formula & system & theory & remark & thermochemical threshold energy at 0 K [eV] \\
\hline
gas-phase ion-pair formation e⁻ + HfF3(NMe2) → HfF3⁻ + NMe2⁺ (rearranged) + e⁻ & - & PBE0-D3(BJ)//ωB97X-D3(BJ) & not checked against measurements & 8.74 \\
gas-phase dissociative ionization e⁻ + Cu(nacnac)(SMe2) → Cu(nacnac)⁺ + Me2S + 2 e⁻ & nacnac: N,N'-dimethyl-2,4-pentanediiminato & PBE0-D3(BJ)//ωB97X-D3(BJ) & not checked against measurements & 7.64 \\
TaCl3(NH2)⁻ formation by electron attachment to gas-phase TaCl4(NH2) with loss of a neutral chlorine atom & - & CCSD(T)//ωB97X-D3(BJ) & not checked against measurements & 2.44 \\
gas-phase dissociative ionization e⁻ + TeH(NEt2) → Te(NEt2)⁺ + H + 2 e⁻ & - & CCSD(T)//ωB97X-D3(BJ) & not checked against measurements; a ground state's spin is unsure & 9.71 \\
gas-phase dissociative ionization e⁻ + CuF(hfac) → Cu(hfac) + F⁺ + 2 e⁻ & hfac: hexafluoroacetylacetonato & ωB97M-V//ωB97X-D3(BJ) & not checked against measurements; the double hybrid and the other functionals disagree & 21.07 \\
the gas-phase dissociative ionization e⁻ + WCl5(NMe3) → WCl5⁺ + NMe3 + 2 e⁻ & - & PBE0-D3(BJ)//ωB97X-D3(BJ) & not checked against measurements & 9.58 \\
the gas-phase dissociative ionization e⁻ + WCl5(NHtBu) → WCl5⁺ + NHtBu + 2 e⁻ & - & PBE0-D3(BJ)//ωB97X-D3(BJ) & not checked against measurements & 10.71 \\
gas-phase ion-pair formation e⁻ + Cu(acac)(py) → Cu(acac)⁻ + pyridine⁺ + e⁻ & acac: acetylacetonato, py: pyridine & ωB97M-V//ωB97X-D3(BJ) & not checked against measurements & 10.13 \\
gas-phase dissociative electron attachment e⁻ + Y(NH2)(OiPr)2 → Y(OiPr)2⁻ + NH2 & - & r2SCAN-D4//ωB97X-D3(BJ) & not checked against measurements & 3.17 \\
gas-phase ion-pair formation e⁻ + Sc(iPr)Cl2 → Sc(iPr)Cl⁺ + Cl⁻ + e⁻ & - & PBE0-D3(BJ)//ωB97X-D3(BJ) & not checked against measurements & 7.57 \\
gas-phase ion-pair formation e⁻ + W(NtBu)2(NMe2)2 → W(NtBu)2(NMe2)⁻ + NMe2⁺ (rearranged) + e⁻ & - & PBE0-D3(BJ)//ωB97X-D3(BJ) & not checked against measurements & 8.42 \\
gas-phase dissociative electron attachment e⁻ + AsMe2(OiPr) → AsMe(OiPr) + CH3⁻ & - & r2SCAN-D4//ωB97X-D3(BJ) & not checked against measurements & 2.57 \\
the gas-phase dissociative ionization e⁻ + NbF5(NMe3) → NbF4(NMe3) + F⁺ + 2 e⁻ & - & ωB97M-V//ωB97X-D3(BJ) & not checked against measurements & 22.72 \\
gas-phase ion-pair formation e⁻ + P(NHMe)3 → P(NHMe)2⁺ + NHMe⁻ + e⁻ & - & CCSD(T)//ωB97X-D3(BJ) & not checked against measurements & 8.39 \\
gas-phase dissociative ionization e⁻ + SiMe(NMe2)3 → SiMe(NMe2)2 + NMe2⁺ (rearranged) + 2 e⁻ & - & r2SCAN-D4//ωB97X-D3(BJ) & not checked against measurements & 9.78 \\
gas-phase dissociative electron attachment e⁻ + Mn(OH)(Me-amd) → Mn(Me-amd)⁻ + OH & Me-amd: N,N'-dimethylacetamidinato & B2GP-PLYP-D3(BJ)//ωB97X-D3(BJ) & not checked against measurements & 4.15 \\
dissociative (e,2e) ionization of gas-phase C2F5CH2OH to OH⁺ and neutral CF3CF2CH2 & parent molecule: 2,2,3,3,3-pentafluoro-1-propanol & CCSD(T)//ωB97X-D3(BJ) & - & 16.90 \\
gas-phase dissociative electron attachment e⁻ + Cu(nacnac)(CNMe) → Cu(nacnac) + CNMe⁻ (as loosely held pieces) & CNMe: methyl isocyanide, nacnac: N,N'-dimethyl-2,4-pentanediiminato & B2GP-PLYP-D3(BJ)//ωB97X-D3(BJ) & not checked against measurements & 1.79 \\
gas-phase dissociative ionization e⁻ + Rh(EtCp) → Rh + EtCp⁺ + 2 e⁻ & - & CCSD(T)//ωB97X-D3(BJ) & not checked against measurements; a ground state's spin is unsure; an atom's spin-orbit lowering may be too small & 11.29 \\
the gas-phase dissociative ionization e⁻ + SnH3(NHtBu) → SnH2(NHtBu) + H⁺ + 2 e⁻ & - & CCSD(T)//ωB97X-D3(BJ) & not checked against measurements & 16.68 \\
gas-phase dissociative ionization e⁻ + LaEt2(OH) → LaEt(OH)⁺ (rearranged) + C2H5 + 2 e⁻ & - & PBE0-D3(BJ)//ωB97X-D3(BJ) & not checked against measurements & 7.22 \\
gas-phase dissociative electron attachment e⁻ + S(OH)(OtBu) → S(OH) + OtBu⁻ & - & CCSD(T)//ωB97X-D3(BJ) & not checked against measurements & 0.98 \\
gas-phase electron-impact dissociative ionization e + Cr(CO)4(NH3) → Cr(CO)4⁺ + NH3 + 2e & - & r2SCAN-D4//ωB97X-D3(BJ) & not checked against measurements; a ground state's spin is unsure & 9.12 \\
gas-phase dissociative electron attachment e⁻ + P(NHMe)3 → P(NHMe)2⁻ + NHMe & - & CCSD(T)//ωB97X-D3(BJ) & not checked against measurements & 2.73 \\
the gas-phase dissociative electron attachment e⁻ + MgPhCl → MgCl + Ph⁻ & - & B2GP-PLYP-D3(BJ)//ωB97X-D3(BJ) & not checked against measurements & 2.05 \\
the gas-phase ion-pair formation e⁻ + SnCl3(NMe2) → SnCl2(NMe2)⁺ + Cl⁻ + e⁻ & - & CCSD(T)//ωB97X-D3(BJ) & not checked against measurements & 7.71 \\
gas-phase dissociative ionization e⁻ + SbMe2Ph → SbMePh⁺ + CH3 + 2 e⁻ & - & B2GP-PLYP-D3(BJ)//ωB97X-D3(BJ) & not checked against measurements & 9.39 \\
gas-phase dissociative electron attachment e⁻ + MoO2(NEtMe) → MoO2⁻ + NEtMe & - & CCSD(T)//ωB97X-D3(BJ) & not checked against measurements; some of this molecule's thresholds have a large triples correction & 1.99 \\
gas-phase dissociative electron attachment e⁻ + LaCl3(PMe3) → LaCl2(PMe3)⁻ + Cl & - & B2GP-PLYP-D3(BJ)//ωB97X-D3(BJ) & not checked against measurements; a ground state's spin is unsure & 5.02 \\
the gas-phase dissociative ionization e⁻ + GeMe3(NCO) → GeMe3⁺ + NCO + 2 e⁻ & - & CCSD(T)//ωB97X-D3(BJ) & not checked against measurements & 10.95 \\
gas-phase ion-pair formation e⁻ + W(CO)5(thf) → W(CO)4(thf)⁻ + CO⁺ + e⁻ & thf: tetrahydrofuran & PBE0-D3(BJ)//ωB97X-D3(BJ) & not checked against measurements & 14.58 \\
gas-phase dissociative electron attachment e⁻ + Ti(tBu)(OMe)3 → Ti(OMe)3⁻ + tBu & - & r2SCAN-D4//ωB97X-D3(BJ) & not checked against measurements & 2.08 \\